Calculated properties

[r²SCAN+rVV10] triclinic C10H8ClN3O4 (#2): nearest-neighbour bond length d(C–H) = 1.08 Å, nearest-neighbour bond length d(C–O) = 1.22 Å, nearest-neighbour bond length d(O–N) = 1.24 Å, nearest-neighbour bond length d(C–N) = 1.29 Å, nearest-neighbour C–C distance = 1.37 Å, nearest-neighbour bond length d(C–Cl) = 1.69 Å
[r2SCAN meta-GGA] RbBiZnO3 (P21/m): nearest-neighbour bond length d(Zn–O) = 1.97 Å, nearest-neighbour bond length d(Bi–O) = 2.09 Å, nearest-neighbour bond length d(Rb–O) = 2.87 Å
[r2SCAN meta-GGA] monoclinic Sr10Pd (#12): nearest-neighbour bond length d(Sr–Pd) = 3.01 Å, nearest-neighbour Sr–Sr distance = 4.26 Å
[r2SCAN meta-GGA] orthorhombic PdSnSe2 (#31): nearest-neighbour bond length d(Pd–Se) = 2.44 Å, nearest-neighbour bond length d(Pd–Sn) = 2.79 Å
[r2SCAN meta-GGA] orthorhombic Mg3GaAl (#71): nearest-neighbour bond length d(Ga–Al) = 2.56 Å, nearest-neighbour Mg–Mg distance = 2.73 Å, nearest-neighbour bond length d(Mg–Ga) = 2.74 Å
[r2SCAN meta-GGA] cubic VCrRuGa (#216): nearest-neighbour bond length d(Cr–Ga) = 2.59 Å, nearest-neighbour bond length d(V–Cr) = 2.59 Å, nearest-neighbour bond length d(V–Ru) = 2.59 Å
[r2SCAN meta-GGA] tetragonal W4Ir5Zn (#123): nearest-neighbour bond length d(Ir–Zn) = 2.67 Å, nearest-neighbour bond length d(W–Ir) = 2.68 Å
[r2SCAN meta-GGA] rhombohedral Mn4TiS8 (#166): nearest-neighbour bond length d(Mn–S) = 2.39 Å, nearest-neighbour bond length d(Ti–S) = 2.43 Å
[r2SCAN meta-GGA] rhombohedral ZrPt4Al3 (#166): nearest-neighbour bond length d(Pt–Al) = 2.49 Å, nearest-neighbour bond length d(Zr–Pt) = 2.90 Å
[r2SCAN meta-GGA] rhombohedral Ag4Bi3InS8 (#166): nearest-neighbour bond length d(In–S) = 2.70 Å, nearest-neighbour bond length d(Ag–S) = 2.75 Å, nearest-neighbour bond length d(Bi–S) = 2.82 Å
[r2SCAN meta-GGA] rhombohedral Ir3Al4 (#166): nearest-neighbour bond length d(Ir–Al) = 2.49 Å
[r2SCAN meta-GGA] hexagonal NdPtSb (#186): nearest-neighbour bond length d(Pt–Sb) = 2.65 Å, nearest-neighbour bond length d(Nd–Pt) = 3.14 Å